## SrCa4Au2, (001) film, about 8 Å thick (on the ordered crystal's own axes), with Ba for the outermost Ca
r2SCAN meta-GGA results
calculated band gap: 0.0 eV

## GaZn2CuSe4 (R3m), neutral selenium vacancy (V_Se) (next to 1 Ga and 3 Zn), 32 atoms/cell
HSE06 hybrid DFT results
density of states within about 0.4 eV of the Fermi level: 0.152 states/eV per atom

## BaPt4In (F-43m), Cs substituting for Ba, 1 in 4
GGA-PBEsol results
lattice constant a: 7.735 Å
mean distance from the doped site to its 16 nearest neighbours: 3.249 Å
change in volume per atom: 0.407 %

## Sr3In7Ga4 (P-1), Cd substituting for In (5-fold site), 1 in 14
GGA-PBEsol results
substitution energy: 0.0 eV

## MoNbSi (Pnma)
r2SCAN meta-GGA results
lattice constant a: 6.802 Å
lattice constant b: 3.386 Å
lattice constant c: 8.065 Å
density: 7.758 g/cm³
mean distance to the nearest neighbour: 2.524 Å
shortest distance between two atoms: 2.473 Å

## Ni5Pt5Fe2 (C2/m), neutral nickel vacancy (V_Ni) (next to 4 Ni and 8 Pt), 36 atoms/cell
r2SCAN meta-GGA results
mean outward shift of the defect site's first shell of neighbours: -0.008 Å
largest shift of a host atom: 0.032 Å

## Hg2Cu4Ge2Te3S5 (Pm)
HSE06 hybrid DFT results
calculated band gap: 0.4 eV

## Zr2Ru3PdSi3 (Amm2), (010) surface, 5.4 Å film
HSE06 hybrid DFT results
calculated band gap: 0.0 eV

## In4Al3P3As4 (Cm), Ge substituting for Al (site 2 of 3), 1 in 9
r2SCAN+D3(BJ)-ATM results
remark: doubtful
net spin moment of the cell: 0.333 μB
largest spin moment on one atom: 0.049 μB

## HfZr4MoN6 (P3m1), Ta substituting for Zr (site 1 of 4), 1 in 16
PET-OMat-S (machine-learned potential) results
substitution energy: 1.2 eV

## V (Im-3m), substitutional tin dopant (Sn_V), 1/32 substitution
HSE06 hybrid DFT results
remark: doubtful: it includes the strain energy of another functional's geometry
substitution energy: -1.0 eV

## Rb2LiCrBr6 (P-3m1), (10-10) surface, 6.3 Å film
r2SCAN+rVV10 results
electron affinity: 3.8 eV

## Heusler AlCo2Nb (Fm-3m), neutral niobium vacancy (V_Nb), 32 atoms/cell
HSE03 results
remark: doubtful
spin polarisation near the Fermi level: -10.76 %

## Ti3Ta2NbRu6 (Fmm2)
r2SCAN meta-GGA results
density of states within about 0.4 eV of the Fermi level: 1.037 states/eV per atom

## PtN2 (Pa-3), V substituting for Pt, 1 in 8
vdW-DF-cx+U results
remark: doubtful: the moment doesn't fit the electron count, so bands are partly filled on this k-mesh
net spin moment of the cell: 2.053 μB
largest spin moment on one atom: 1.856 μB

## ZrRhCuSi2 (I-4m2), neutral Cu vacancy, 25-atom cell, from the pure elements
GGA-PBEsol results
defect formation energy: 0.8 eV

## Ca4GeSe5 (I4), neutral germanium-on-calcium antisite (Ge_Ca), relative to the pure elements, supercell of 30 atoms
r2SCAN meta-GGA results
defect formation energy: 4.6 eV

## V2CaO6(001) surface (C2/c), 11.1 Å thin film
WC results
calculated band gap: 2.7 eV

## Cd2SrAs2 (P-3m1), copper replacing cadmium (Cu_Cd), 1/12 substitution
BLYP results
remark: doubtful: it includes the strain energy of another functional's geometry
substitution energy: 0.9 eV

## PdNiSr6Ca2 (Amm2)
r2SCAN meta-GGA results
remark: doubtful: it includes the strain energy of another functional's geometry
energy of mixing from CaSr3Pd and CaSr3Ni in the I4mm structure: 0.381 meV/atom

## Ga4N3As (Pm), neutral As vacancy (site 1 of 2), 32-atom cell, from the pure elements
r2SCAN meta-GGA results
defect formation energy: 0.1 eV

## In3Te (R-3m), (11-20) surface, 6.2 Å film
r2SCAN meta-GGA results
surface energy: 0.3 J/m²

## Cd3Sn4HgTe8 (C2/m)
GGA-PBEsol results
density of states within about 0.4 eV of the Fermi level: 0.320 states/eV per atom

## Ga6CuSr (P4/mmm)
HSE06 hybrid DFT results
density of states within about 0.4 eV of the Fermi level: 0.211 states/eV per atom